orthorhombic TiWTa4Al18 in Cmmm / PBEsol / mean distance from W to its 12 nearest neighbours 2.798 Å